compound  space group  theory  per-atom electron population of the occupied Ga(4s) states  occupied Ga 4s band center relative to the valence band maximum [eV]  per-atom electron population of the occupied Ga(4p) states  occupied Ga 4p band center relative to the valence band maximum [eV]  per-atom electron population of the occupied H(1s) states  occupied H 1s band center relative to the valence band maximum [eV]
GaHPo  Cm  r²SCAN+rVV10  1.2  -6.08  1.9  -3.35  1.0  -6.08